Crystal  Symmetry  Theory  Remark  Density of states within about 0.2 eV of the Fermi level [states/eV per atom]  Mean Fermi velocity [10⁵ m/s]
NiO  Fm-3m  GGA-PBEsol  doubtful  0.910  4.231